Simulation summary

[r2SCAN meta-GGA] Ga2GeS (I-42d), at 300 K: cubic force at classical thermal amplitudes (% of harmonic) = 18, four-phonon share of heat-carrying phonon scattering in per cent = 8, 100 × κC/(κP + κC) = 2
[r2SCAN meta-GGA] Sr3Sc(BO3)3 (R-3), at 300 K: cubic force at classical thermal amplitudes (% of harmonic) = 13, four-phonon share of heat-carrying phonon scattering in per cent = 9, 100 × κC/(κP + κC) = 23
[r2SCAN meta-GGA] sodium orthogermanate (Na4GeO4) (P-1, #2), absolute temperature 600 K: cubic force at classical thermal amplitudes (% of harmonic) = 27, four-phonon share of heat-carrying phonon scattering in per cent = 14, 100 × κC/(κP + κC) = 35
[r2SCAN meta-GGA] cadmium pyroborate (Cd2B2O5) (P-1, #2), absolute temperature 300 K: cubic force at classical thermal amplitudes (% of harmonic) = 14, four-phonon share of heat-carrying phonon scattering in per cent = 20, 100 × κC/(κP + κC) = 16
[r2SCAN meta-GGA] copper metagermanate (CuGeO3) (P21/c, #14), absolute temperature 300 K: cubic force at classical thermal amplitudes (% of harmonic) = 14, four-phonon share of heat-carrying phonon scattering in per cent = 4, 100 × κC/(κP + κC) = 4
[r2SCAN+rVV10] MgPTe3 (C2/m, #12), absolute temperature 300 K: cubic force at classical thermal amplitudes (% of harmonic) = 19, four-phonon share of heat-carrying phonon scattering in per cent = 14, 100 × κC/(κP + κC) = 4
[r2SCAN meta-GGA] TiGeO4 (I-4m2), at 600 K: cubic force at classical thermal amplitudes (% of harmonic) = 18, four-phonon share of heat-carrying phonon scattering in per cent = 8, 100 × κC/(κP + κC) = 6
[r2SCAN meta-GGA] Ba4PtTi2O10 (Cmce), at 600 K: cubic force at classical thermal amplitudes (% of harmonic) = 22, four-phonon share of heat-carrying phonon scattering in per cent = 22, 100 × κC/(κP + κC) = 44
[r2SCAN+rVV10] Cd5Te4S (R3m), at 300 K: cubic force at classical thermal amplitudes (% of harmonic) = 25, four-phonon share of heat-carrying phonon scattering in per cent = 35, 100 × κC/(κP + κC) = 4
[r2SCAN+rVV10] TaNSe (R-3m, #166), absolute temperature 600 K: cubic force at classical thermal amplitudes (% of harmonic) = 19, four-phonon share of heat-carrying phonon scattering in per cent = 7, 100 × κC/(κP + κC) = 1
[r2SCAN meta-GGA] ZnTiTeO6 (P-31c, #163), absolute temperature 300 K: cubic force at classical thermal amplitudes (% of harmonic) = 13, four-phonon share of heat-carrying phonon scattering in per cent = 14, 100 × κC/(κP + κC) = 12
[r2SCAN+rVV10] MgMnGa4Se8 (P-4), at 300 K: cubic force at classical thermal amplitudes (% of harmonic) = 18, four-phonon share of heat-carrying phonon scattering in per cent = 8, 100 × κC/(κP + κC) = 2
[r2SCAN meta-GGA] Be2GeSiAs4 (I-4, #82), absolute temperature 600 K: cubic force at classical thermal amplitudes (% of harmonic) = 21, four-phonon share of heat-carrying phonon scattering in per cent = 13, 100 × κC/(κP + κC) = 0.00
[r2SCAN+rVV10] Ag2In2Te3S (C2, #5), absolute temperature 300 K: cubic force at classical thermal amplitudes (% of harmonic) = 24, four-phonon share of heat-carrying phonon scattering in per cent = 29, 100 × κC/(κP + κC) = 11
[r2SCAN meta-GGA] Mg2MnCr3S8 (R-3m, #166), absolute temperature 300 K: cubic force at classical thermal amplitudes (% of harmonic) = 17, four-phonon share of heat-carrying phonon scattering in per cent = 5, 100 × κC/(κP + κC) = 3
[r2SCAN+U] BiNi2ScO6 (R3, #146), absolute temperature 300 K: cubic force at classical thermal amplitudes (% of harmonic) = 16, four-phonon share of heat-carrying phonon scattering in per cent = 3, 100 × κC/(κP + κC) = 2